First-principles data

Calculations on Na5OI2Br in Immm, #71 with r2SCAN+rVV10 yield a closest Na–O contact distance of 2.25 Å, a closest Na–I contact distance of 3.12 Å and a closest Na–Br contact distance of 3.34 Å.

With r2SCAN, we obtain for Pt7MnSr2P3 in I-4m2, #119 a manganese site moment of 4.29 Bohr magnetons.

Calculations on Sn3RhBa in I4mm, #107 with r2SCAN yield an elastic constant C11 of 112 GPa, an elastic constant C12 of 39.6 GPa, an elastic constant C13 of 50.3 GPa, an elastic constant C33 of 111 GPa, an elastic constant C44 of 29.4 GPa and an elastic constant C66 of 34.3 GPa.

Calculations on PdHfMg in P4/nmm, #129 with r2SCAN yield a per-atom electron population of the occupied Hf(5d) states of 3.0, a hafnium 5d band centre (filled states only, Fermi level at zero) of -1.82 eV, a per-atom electron population of the occupied Pd(4d) states of 9.4 and a palladium 4d band centre (filled states only, Fermi level at zero) of -3.66 eV.